According to r²SCAN, HfTiAsB (P63mc) (on the lattice of HfTiAsP) has a density of states within about 0.2 eV of the Fermi level of 0.360 states/eV per atom, a shear modulus (Hill average) of 69.31 GPa, a Young's modulus (Hill average) of 166.3 GPa, an elastic constant C11 of 156.8 GPa, an elastic constant C12 of 42.54 GPa and an elastic constant C13 of 60.14 GPa.
At the r²SCAN level, MoNi7 (P-6m2) (-0.5% biaxial strain in the (0001) plane) shows a density of states within about 0.2 eV of the Fermi level of 1.087 states/eV per atom, an energy relative to the unstrained cell of 0.803 meV/atom and a mean in-plane stress, positive in tension of -2.344 GPa.
According to GGA-PBEsol, Al6Cu (I4/mmm) has a density of states within about 0.2 eV of the Fermi level of 0.359 states/eV per atom.
According to WC, H6InLa (R-3m) (keeping the LaRhH6 lattice) has a density of states within about 0.2 eV of the Fermi level of 0.109 states/eV per atom.
At the GGA-PBEsol level, Al5Cu3NiRh (P4mm) (+2% (100) biaxial strain) shows a density of states within about 0.2 eV of the Fermi level of 0.307 states/eV per atom, an energy relative to the unstrained cell of 3.951 meV/atom and a mean in-plane stress, positive in tension of 2.227 GPa.
According to r²SCAN, Sr3PtAl2InSi2 (Amm2) has a density of states within about 0.2 eV of the Fermi level of 0.416 states/eV per atom.
According to WC, Au3Cu2 (R-3m) (on the lattice of Pd3Cu2) has a density of states within about 0.2 eV of the Fermi level of 0.286 states/eV per atom.
According to vdW-DF-C09, S2Sn3Te4 (P3m1) ([11-20] axis strained uniaxially by +4.5%) has a density of states within about 0.2 eV of the Fermi level of 0.501 states/eV per atom.
According to LDA, Mn7Pb (Fm-3m) (on the lattice of Mn7Ge) has a density of states within about 0.2 eV of the Fermi level of 1.998 states/eV per atom, a spin polarisation near the Fermi level of 6.71 % and a largest spin moment on one atom of 2.317 μB.
According to OFR2, Hg2MgTe3 (I4/mmm) has a density of states within about 0.2 eV of the Fermi level of 0.385 states/eV per atom.
According to LDA, Se2TaTe2Zr (P-3m1) (under 1.5 GPa pressure) has a density of states within about 0.2 eV of the Fermi level of 0.487 states/eV per atom.
According to GGA-PBEsol, Co4Cu3 (R-3m) has a density of states within about 0.2 eV of the Fermi level of 0.691 states/eV per atom, a spin polarisation near the Fermi level of -52.63 % and a largest spin moment on one atom of 1.628 μB.
At the r²SCAN level, ZnSe (P63/mmc) shows a density of states within about 0.2 eV of the Fermi level of 0.078 states/eV per atom.
According to WC, NNbRu (P4/nmm) has a density of states within about 0.2 eV of the Fermi level of 0.715 states/eV per atom.
According to LDA, AgBiCu (I4/mmm) ([100] axis strained uniaxially by -2.4%) has a density of states within about 0.2 eV of the Fermi level of 0.402 states/eV per atom, an energy relative to the unstrained cell of 2.207 meV/atom and a uniaxial stress, positive in tension of -1.681 GPa.
According to LDA, C54-titanium disilicide has a density of states within about 0.2 eV of the Fermi level of 0.375 states/eV per atom.
At the GGA-PBEsol level, GaNiZr (P6_3/mmc) shows a density of states within about 0.2 eV of the Fermi level of 0.901 states/eV per atom, a shear modulus (Hill average) of 51.96 GPa, a Young's modulus (Hill average) of 138.8 GPa, an elastic constant C11 of 250.4 GPa, an elastic constant C12 of 118.5 GPa and an elastic constant C13 of 122.0 GPa.
According to MS-B86bl, Pt2S2Se4Ta (P3m1) ([11-20] axis strained uniaxially by -1%) has a density of states within about 0.2 eV of the Fermi level of 0.248 states/eV per atom.
At the r²SCAN level, RhIrNi2Al4 (Pmm2) shows a density of states within about 0.2 eV of the Fermi level of 0.392 states/eV per atom.
According to HSE, CoFe6Ni (Cmmm) (+6.75% shear deformation between [010] and [100]) has a density of states within about 0.2 eV of the Fermi level of 0.407 states/eV per atom, a spin polarisation near the Fermi level of -49.07 %, a largest spin moment on one atom of 3.135 μB, an energy relative to the unstrained cell of 7.471 meV/atom and a shear stress of 3.669 GPa.
According to sX-LDA, A15 Nb3Pt (Pm-3n) has a density of states within about 0.2 eV of the Fermi level of 0.927 states/eV per atom.
According to GGA-PBEsol, Zr3TiTa2Ge4 (Amm2) has a density of states within about 0.2 eV of the Fermi level of 0.452 states/eV per atom.
At the LDA level, Bi2O2Te (bismuth oxytelluride) (I4/mmm) shows a density of states within about 0.2 eV of the Fermi level of 0.068 states/eV per atom.
At the LDA level, HfSnTaTe6 (P3m1) shows a density of states within about 0.2 eV of the Fermi level of 0.540 states/eV per atom.